Calculated properties

iron diantimonide(0 1 0) surface [Pnnm, No. 58], 9.6 Å film by PBEsol → mean nearest-neighbour distance 2.525 Å, height difference between the highest and lowest nuclei in the film 8.504 Å, closest atom–atom distance 2.506 Å
HfTiNbSn, film with its surfaces parallel to the (110) planes, about 12 Å thick, with Pb for the outermost Sn by PBEsol → mean nearest-neighbour distance 2.801 Å, thickness t measured between outermost atomic centres 10.81 Å, substituent–host nearest-neighbor distance in the film 2.987 Å